Calculated properties

α-Al2O3 (R-3c), La on Al's site next to Mg on Al's site, charge 0, spin 1/2, about C1 symmetry, nucleus: O with 3 Al at 1.86 to 1.97 Å, 1 O at 2.12 Å and 1 Mg at 2.27 Å, with the most spin / r2SCAN on HSE06 geometries (remark: in a test radical the isotropic part was over 25% off the all-electron value) / isotropic ¹⁷O hyperfine coupling a: -78.8 MHz / axial ¹⁷O hyperfine coupling b (A∥ = a + 2b): -71.7 MHz